First-principles data

WTiN2 (P-3m1), (10-10) face, 4.9 Å thick / GGA-PBEsol / specific surface energy 2.23 J m-2
ordered PbSe0.25Te0.75 (R-3m), neutral selenium on the tellurium site (site 2 of 2), vs. pure elements, 32 atoms/cell / LDA / E_f -0.24 eV
LiIn (Pm-3m), neutral lithium on the indium site, lithium-rich, 32 atoms/cell / PET-MAD-S 1.6 (machine-learned potential) / E_f -0.62 eV
B11 TiAg (P4/nmm), (100) surface, 5.7 Å film / LDA (remark: doubtful) / density of states N(E) averaged over approximately EF ± 0.2 eV 1.110 states/eV per atom